Computed values

Q: What does r2SCAN meta-GGA give for NbTi2Zn6 (P6/mmm, No. 191)?
A: The quadrupole coupling size (Nb) is 146 MHz, the highest NQR line (Nb) is 24.3 MHz, the field gradient Vzz (Zn) is 4.47 ×10²¹ V/m², the field gradient's asymmetry (Zn) is 0.44, the quadrupole coupling size (Zn) is 13.2 MHz and the highest NQR line (Zn) is 3.82 MHz.

Task: estimate the r²SCAN+rVV10 result for AsLa3NS (P21/m, No. 11).
Answer: quadrupole coupling size (N) 0.634 MHz, highest NQR line (N) 0.536 MHz, field gradient Vzz (S) 0.83 ×10²¹ V/m², field gradient's asymmetry (S) 0.75, quadrupole coupling size (S) 1.40 MHz and highest NQR line (S) 0.760 MHz

Task: estimate the r²SCAN+rVV10 result for As4ClKO6 (P6/mmm, No. 191).
Answer: quadrupole coupling size (As) 192 MHz, highest NQR line (As) 96.1 MHz, field gradient Vzz (O) 9.83 ×10²¹ V/m², field gradient's asymmetry (O) 0.88, quadrupole coupling size (O) 6.09 MHz and highest NQR line (O) 1.64 MHz

Q: What does r2SCAN meta-GGA give for Co2In5La (Immm, No. 71)?
A: The quadrupole coupling size (Co) is 5.39 MHz and the highest NQR line (Co) is 1.12 MHz.

Task: estimate the r²SCAN+rVV10 result for C7H9ClN4O4S (P-1, No. 2).
Answer: quadrupole coupling size (Cl) 0.826 MHz and highest NQR line (Cl) 0.457 MHz

Task: estimate the r2SCAN meta-GGA result for EuF6KRb2 (P21/c, No. 14).
Answer: quadrupole coupling size (K) 0.936 MHz and highest NQR line (K) 0.478 MHz

Q: What does r2SCAN meta-GGA give for CsAuGa2 (Cmcm)?
A: The quadrupole coupling size (Ga) is 34.0 MHz and the highest NQR line (Ga) is 17.1 MHz.

Q: What does r2SCAN meta-GGA give for CuAlTeS (I212121)?
A: The quadrupole coupling size (S) is 10.0 MHz and the highest NQR line (S) is 5.16 MHz.

Task: estimate the r2SCAN meta-GGA result for CaCuGe3La (Fmmm, No. 69).
Answer: quadrupole coupling size (La) 10.2 MHz, highest NQR line (La) 2.18 MHz, field gradient Vzz (Cu) 3.22 ×10²¹ V/m², field gradient's asymmetry (Cu) 0.21, quadrupole coupling size (Cu) 17.1 MHz and highest NQR line (Cu) 8.63 MHz

Q: What does r2SCAN meta-GGA give for In2IrMg (Cmcm, No. 63)?
A: The quadrupole coupling size (In) is 178 MHz and the highest NQR line (In) is 28.0 MHz.

Task: estimate the r2SCAN meta-GGA result for B4Ba2Rh5 (Fmmm, No. 69).
Answer: quadrupole coupling size (B) 0.536 MHz and highest NQR line (B) 0.282 MHz

Q: What does r2SCAN meta-GGA give for AlRuTh (Pnma, No. 62)?
A: The quadrupole coupling size (Ru) is 108 MHz, the highest NQR line (Ru) is 30.1 MHz, the field gradient Vzz (Al) is -1.11 ×10²¹ V/m², the field gradient's asymmetry (Al) is 0.21, the quadrupole coupling size (Al) is 3.93 MHz and the highest NQR line (Al) is 1.17 MHz.